| Formula | Case | Functional | Remark | C_Q(²H) [MHz] | η_Q |
|---|---|---|---|---|---|
| amorphous form of InGaZnO₄ | H atom (neighbours Ga at 1.60 Å (which has 3 O), Zn at 2.18 Å (4 O), In at 2.29 Å (5 O); nearest O at 2.44 and 2.63 Å) at an O vacancy holding one H (charge +1; as H on metal; the missing O was bonded to 1 In, 2 Ga and 1 Zn; nearest metals Ga at 1.8 Å, Zn at 2.1 Å, In at 2.3 Å, Ga at 2.3 Å and Ga at 3.4 Å) | LAK on r2SCAN geometries | such values missed their lab check, which had only other elements; a learned potential made the glass | 0.073 | 0.25 |